First-principles data

compound & space group & system & theory & result \\
\hline
BaRhTeO₆ & P312, No. 149 & - & r2SCAN meta-GGA & cell volume per atom 15.3 Å^3/atom \\
elemental chlorine (Cl) & Cmce, No. 64 & - & HSE06+D3 & calculated band gap 4.40 eV \\
Ba₂CaScTi₂O₉ & P3̄m1, No. 164 & - & HSEsol & DOS within ~0.4 eV of E_F 0.371 states/eV per atom \\
MnPt₂Sb & I4/mmm, No. 139 & - & DFT (PBEsol) & MAE density (easy axis if positive) -3.101 MJ/m³; orbital part of the moment on the most strongly magnetic element 0.012 Bohr magnetons; Poisson's ratio ν_H in the Hill approximation 0.404; longitudinal wave speed c_L in a polycrystal 3.834 km s⁻¹; polycrystalline transverse sound velocity 1.540 km s⁻¹; Θ_D (elastic) 205.7 K \\
Ga4AlAsBi4 & Imm2 & - & PET-OMat-S (machine-learned potential) & cell volume per atom 31.6 Å^3/atom \\
C₇H₁₆F₃NO₃S & P1̄, No. 2 & at 2 GPa & HSE06+D3 & maximum distance from S to its first-shell neighbors 1.437 angstrom; volumetric change -11.66 % \\
C₄H₇BrINS₂ & Cc, No. 9 & - & DFT (PBEsol) & hole effective mass (harmonic mean over directions) 2.502 mₑ \\
Al₃N₂As & Cmc2₁, No. 36 & +1.5% biaxial strain in the (001) plane & HSE06 hybrid DFT & maximum distance from N to its first-shell neighbors 1.979 angstrom; (001) out-of-plane strain -0.909 % \\